Computed values

Within DFT-r2SCAN, Hf8CrB18 (space group R-3m) is found to have a bulk modulus K of 247 GPa.
Within DFT-r2SCAN, LuRu2Si2 (space group I4/mmm) is found to have a bulk modulus K of 171 GPa.